Compound & Space group & Functional & Energy of the cheapest swap of two unlike atoms [eV] \\
\hline
digallium pentatelluride & #87 & r²SCAN & 2.53 \\